Task: estimate the r²SCAN+D3(BJ)-ATM+SOC result for Sn₃S₅Se (space group P31m) (remark: doubtful).
Answer: direction-averaged hole mass mh (harmonic mean) 3.627 m_0

Task: estimate the DFT (PBEsol) result for Sc4Sb3AsO12 (space group R3m).
Answer: single-crystal elastic constant C33 100.3 GPa, single-crystal elastic constant C44 22.90 GPa, ω_max(Γ) of the simulation cell 724.9 1/cm, enthalpy of mixing ΔH_mix from the R3m end members ScAsO₃ and ScSbO₃ 2.061 meV/atom, ν (Hill average) 0.330 and polycrystalline longitudinal elastic wave velocity vl 5.307 km/s

Task: estimate the r²SCAN+rVV10 result for a neutral Si vacancy (next to 2 C) in Si2C (space group I-4m2) (54-atom cell).
Answer: density of states within about 0.4 eV of the Fermi energy 0.105 states/eV per atom

Q: What does HSE12s give for a neutral N vacancy (site 4 of 4) in NbW3Al2N6 (space group P1) (36-atom cell)?
A: The density of states within about 0.4 eV of the Fermi energy is 0.197 states/eV per atom.

Task: estimate the HISS result for the (001) surface of TiV (space group P4/nmm) (12.9 Å film) (remark: doubtful: it includes the strain energy of another functional's geometry).
Answer: γ_surf 1.58 J m⁻²

Task: estimate the r2SCAN meta-GGA result for a neutral Zn-on-Pt antisite (site 1 of 3) in Sr2Pt4Zn3Al (space group P-4m2) (40-atom cell).
Answer: density of states within about 0.4 eV of the Fermi energy 0.367 states/eV per atom

Q: What does EAM (force field) give for Cr3Si-type Ta₃Pt?
A: The bulk modulus is 177 GPa.

Q: What does HSE06 hybrid DFT give for the (010) surface of PdIn2 (space group Fddd) (7.4 Å film)?
A: The electron work function is 4.18 eV.

Q: What does r2SCAN meta-GGA give for MgSn₂O₅ (space group Cmc2₁)?
A: The ΔEf is -2.09 eV per atom.

Task: estimate the r2SCAN meta-GGA result for ZrHf₂S₆ (space group P3̄1m) (remark: doubtful: it includes the strain energy of another functional's geometry).
Answer: ΔEf -1.83 eV per atom

Q: What does r2SCAN meta-GGA give for the (101) face of MgY₈S₄ (space group I4/m) (3.7 Å film)?
A: The density of states within about 0.2 eV of the Fermi energy is 1.268 states/eV per atom.

Task: estimate the HSE06 hybrid DFT result for a sulfur substitutional on nitrogen in Hf₃Zn₃N (space group Fd3̄m) (1 in 4).
Answer: ΔE_sub 1.15 eV

Q: What does HSE06 hybrid DFT give for the (110) surface of Ba4P2O (space group Cmce) (16.2 Å film)?
A: The mean NN distance is 2.810 Å, the slab thickness between the outermost nuclei is 15.70 Å and the closest atom–atom distance is 2.525 Å.

Q: What does PET-OMAD-S (machine-learned potential) give for the (010) face of WSi₃C₄ (space group Cm) (7.7 Å film)?
A: The γ_surf is 2.26 J m⁻².

Task: estimate the HSE06 hybrid DFT result for the (101) face of Hf₂Au₃ (space group P4/nmm) (10.2 Å film).
Answer: density of states within about 0.2 eV of the Fermi energy 0.412 states/eV per atom

Task: estimate the DFT (PBEsol) result for a neutral vacant carbon site in Si₁₁C (space group P4̄m2) (48-atom cell, Si-rich).
Answer: E_form 1.88 eV